We ran r2SCAN meta-GGA on Al3B2GaP6 (C2, No. 5) and found that its lattice constant a is 5.107 Å, its lattice constant b is 15.98 Å and its lattice constant c is 5.107 Å.

When Cd substituting for In in Mg2HfIn (P4/mmm) (1 in 8) is calculated with r2SCAN meta-GGA, the lattice constant a is 4.321 Å, the lattice constant c is 4.500 Å, the mean distance from the doped site to its 12 nearest neighbours is 3.085 Å and the change in volume per atom is -0.128 %.